DFT results

| formula | symmetry | case | theory | ionization energy [eV] |
|---|---|---|---|---|
| BrLuO3Ti | C2/m | (001)-oriented surface | DFT-r2SCAN | 7.55 |
| Ba8BiRh7F40 (barium bismuth rhodium fluoride) | P-1 | (1-10)-oriented surface | DFT-r2SCAN | 2.96 |
| Ba3O6Se | C2/m | (111)-oriented surface | r2SCAN+rVV10 | 5.30 |
| ordered CdTe0.2S0.8 | R3m | (11-20)-oriented surface | r2SCAN+rVV10 | 5.70 |